crystal & method & work function change on adsorption (one adsorbate per 1.23 nm²) [eV] & highest harmonic wavenumber of the adsorbate [cm-1] \\
\hline
Al(CH$_{3}$)$_{2}$ adsorbed on Al/Cu-terminated η2-CuAl(001) (axes b < c < a) & rev-vdW-DF2 & -0.09 & 3007 \\